DFT results

We ran HSE06 on MoPt2 [Immm, orthorhombic] (-1.5% uniaxial strain parallel to [100]) and found that its calculated energy gap is 0.00 eV. We ran OFR2 on Cu2HgPbSSe3 [Cm, monoclinic] and found that its V/N is 24.3 Å3/atom. When Al2B3N4Sb [Imm2, orthorhombic] is calculated with HSE06, the density of states within about 0.2 eV of the Fermi energy is 0.064 states/eV per atom. We ran PET-MAD-S 1.6 (machine-learned potential) on Zr3CuAl3Ge2 [P-62m] and found that its Voigt–Reuss–Hill shear modulus is 57.18 GPa, its polycrystalline Young's modulus (Hill) is 148.9 GPa, its elastic tensor component C11 is 176.0 GPa, its elastic tensor component C12 is 94.33 GPa, its elastic tensor component C13 is 95.62 GPa and its elastic tensor component C33 is 205.8 GPa. We ran LAK on CaAgSb [P63mc, hexagonal] (remark: doubtful: it includes the strain energy of another functional's geometry) and found that its formation energy from the elements is -0.66 eV atom⁻¹. We ran r²SCAN on Cu2HgPbS4 [I-42m, tetragonal] (at a pressure of 2 GPa) and found that its V/N is 21.6 Å3/atom. When Y6In2GaP3 [C2/m, monoclinic] is calculated with LDA (remark: doubtful: it includes the strain energy of another functional's geometry), the mixing enthalpy with respect to R-3m Y2InP and R-3m Y2GaP is 9.673 meV/atom. We ran r²SCAN+SOC on Ba2O [P4/nmm, tetragonal] (remark: doubtful: so small a gap may close between the k-points) and found that its calculated energy gap is 0.02 eV. When omega-Nb [P6/mmm, hexagonal] is calculated with GFN1-xTB (tight binding), the min. optical phonon freq. at Γ (imag. as negative) is -118.9 cm-1. We ran PBEsol on Zr2AgCu [P4mm, tetragonal] (lattice fixed to that of Ti2AgCu) and found that its phonon-limited basal-plane resistivity at 300 K is 12.35 micro-ohm cm, its 300 K lattice-scattering resistivity along c is 12.41 micro-ohm cm, its EPC constant λ is 0.325 and its electron mean free path (EMFP) at 300 K is 8.914 nm. We ran r²SCAN on SnPb2SSe2 [P-3m1, trigonal] (remark: doubtful: the gap is so narrow that the bands may be inverted) and found that its orientationally averaged effective hole mass (harmonic average) is 0.101 mₑ. We ran PBEsol on Sc3HfCu2 [P4/mmm] and found that its bulk modulus K is 91 GPa. We ran N12 on RbCaIrH6 [F-43m] and found that its V/N is 12.5 Å3/atom. We ran PET-OMat-S (machine-learned potential) on Ba2ZnIn [P4/mmm, tetragonal] and found that its Voigt–Reuss–Hill shear modulus is 10.13 GPa, its polycrystalline Young's modulus (Hill) is 26.48 GPa, its elastic tensor component C11 is 41.50 GPa, its elastic tensor component C12 is 8.13 GPa, its elastic tensor component C13 is 18.41 GPa and its elastic tensor component C33 is 33.46 GPa. When La3O4I [P4/mmm, tetragonal] (lattice fixed to that of La3O4At) is calculated with DD-PBE0+SOC, the calculated Eg^dir is 4.682 eV. When Y2Ru2Zn [Immm, orthorhombic] (applied [010]–[100] shear of +1.2%) is calculated with LDA, the density of states within about 0.2 eV of the Fermi energy is 0.806 states/eV per atom, the E_strained − E_unstrained is 0.386 meV/atom and the shearing stress is 0.538 GPa. When BaSr3H4N4 [Imm2] is calculated with LDA, the formation energy from the elements is -0.92 eV atom⁻¹. We ran PBEsol+D3(BJ) on MgCdSTe [P3m1] and found that its calculated Eg^dir is 0.618 eV. When CsK4H5 [C2/m] (-1% biaxial strain in the (001) plane) is calculated with PBEsol, the calculated energy gap is 2.68 eV. When MnV2S4 [P-1, triclinic] (lattice fixed to that of MnCr2S4) is calculated with HSE12, the maximum local spin moment is 4.296 μ_B. We ran r²SCAN+rVV10 on Pd3InSn2 [Cmmm, orthorhombic] and found that its density of states within about 0.4 eV of the Fermi energy is 0.313 states/eV per atom. We ran MACE-MPA-0 (machine-learned potential) on Ca2ZrSnN4 [P2/m, monoclinic] (at a pressure of 6 GPa) and found that its V/N is 13.0 Å3/atom. When Zr2TaSi2 [P4/mbm, tetragonal] is calculated with PET-OMat-S (machine-learned potential), the V/N is 17.7 Å3/atom. When YTiIrZn [F-43m] is calculated with MACE-MPA-0 (machine-learned potential), the formation energy from the elements is -0.41 eV atom⁻¹.